Cs2ScBr5 [I4mm] by r²SCAN+rVV10 -> energy above hull (E<sub>hull</sub>) 65 meV atom⁻¹, crystal binding energy relative to isolated atoms 3.66 eV atom⁻¹, ρ 3.73 g/cm^3
MgHfZr<sub>2</sub>N (magnesium hafnium zirconium nitride) [P4/mmm] by r2SCAN meta-GGA -> unscreened Drude ħω_p 3.74 eV, lowest unscreened intraband plasma energy over electric-field directions 3.54 eV, lowest plasmon energy ħω_pl 16.13 eV, fraction of incident sunlight absorbed by an opaque specimen 47 %, VLT (10 nm film) 25 %, hyperbolic bandwidth 0.00 eV
intermetallic Y<sub>3</sub>Ag<sub>4</sub> [I4/mmm] by r2SCAN meta-GGA -> formation energy per atom -0.3 eV atom⁻¹
intermetallic TaFeNiAl [F-43m] by r2SCAN meta-GGA -> electron occupation of the 3p subshell per aluminum atom 2.6, Al 3p-band center vs. E<sub>F</sub> (occupied states) -3.66 eV
intermetallic Ca<sub>2</sub>IrAl<sub>3</sub> [P6<sub>3</sub>/mmc] by r2SCAN meta-GGA -> Im ε<sub>inter</sub> at ħω = 3 eV 12, Im ε<sub>inter</sub> at ħω = 5 eV 6.0
Zr<sub>4</sub>InC<sub>3</sub> (zirconium indium carbide) [P6<sub>3</sub>/mmc] by r2SCAN meta-GGA -> bulk elastic modulus 160 GPa
PdAuZnIn [F-43m] by r2SCAN meta-GGA -> Im ε<sub>inter</sub> at ħω = 3 eV 11, Im ε<sub>inter</sub> at ħω = 5 eV 5.3
RbSiH<sub>3</sub> (rubidium silanide) [P2<sub>1</sub>/m] by r2SCAN meta-GGA -> volume 18 A^3/atom